Calculations on zirconium incorporated on the hafnium sublattice (ZrHf) in HfCuAl2 (space group P4/mmm) (1 in 8) with rMS-RPBEl yield a near-Fermi-level density of states (DOS, window half-width ≈ 0.4 eV) of 0.373 states/eV per atom.